Computed values

We ran r2SCAN on the 119Sn Mössbauer spectrum of SrAu3Sn3 (Pmmn) and found that its mean isomer shift against CaSnO3 or SnO2 is 2.26 mm/s.
When the Mössbauer signal from 119Sn nuclei in Sn3(PO4)2 (C2/c) is calculated with r2SCAN, the mean isomer shift against CaSnO3 or SnO2 is 3.61 mm/s.
When the Mössbauer signal from 119Sn nuclei in Cu10Hg3Zn2Sn5S20 (C2) is calculated with r2SCAN, the mean isomer shift against CaSnO3 or SnO2 is 1.64 mm/s.
When the Mössbauer signal from 119Sn nuclei in Sn3As2Te2S4 (R-3m) is calculated with r2SCAN+rVV10, the mean isomer shift against CaSnO3 or SnO2 is 3.71 mm/s.
When the Mössbauer signal from 119Sn nuclei in ScMg2Sn3 (Cmmm) is calculated with r2SCAN, the mean isomer shift against CaSnO3 or SnO2 is 2.28 mm/s.
We ran r2SCAN on the Mössbauer signal from 119Sn nuclei in In3Ga8Sn3 (Immm) and found that its mean isomer shift against CaSnO3 or SnO2 is 2.74 mm/s.
When the Mössbauer signal from 119Sn nuclei in PtAuSn2 (Pmmn) is calculated with r2SCAN, the mean isomer shift against CaSnO3 or SnO2 is 2.07 mm/s.
When the Mössbauer signal from 119Sn nuclei in Hf2Ti4Sn3C3 (C2/c) is calculated with r2SCAN, the mean isomer shift against CaSnO3 or SnO2 is 2.02 mm/s.
When the Mössbauer signal from 119Sn nuclei in Sr2Sn3 (P4/mbm) is calculated with r2SCAN, the mean isomer shift against CaSnO3 or SnO2 is 2.29 mm/s.
We ran r2SCAN on the Mössbauer signal from 119Sn nuclei in Ca5Sn4 (C2/m) and found that its mean isomer shift against CaSnO3 or SnO2 is 1.94 mm/s.
We ran r2SCAN on the Mössbauer signal from 119Sn nuclei in Sr4ZnSn8 (Pmm2) and found that its mean isomer shift against CaSnO3 or SnO2 is 2.25 mm/s.
When the Mössbauer signal from 119Sn nuclei in Sr6Rh2Sn (Immm) is calculated with r2SCAN, the mean isomer shift against CaSnO3 or SnO2 is 1.95 mm/s.